Simulation summary

## CuAl2-type Ta2Ni (space group I4/mcm)
PBEsol results
density of states within about 0.4 eV of the Fermi level: 0.913 states/eV per atom

## Ta3Nb4N7 (space group Amm2), C substituting for N (site 1 of 7), 7.14% C
HSE06 results
density of states within about 0.4 eV of the Fermi level: 0.161 states/eV per atom

## PtTe2 (space group P-3m1), Fe substituting for Pt, 1 in 9
PBEsol results
density of states within about 0.4 eV of the Fermi level: 0.390 states/eV per atom

## Ru-Zn-In compound Ru4Zn23In (space group Cmmm)
OFR2 results
density of states within about 0.4 eV of the Fermi level: 0.370 states/eV per atom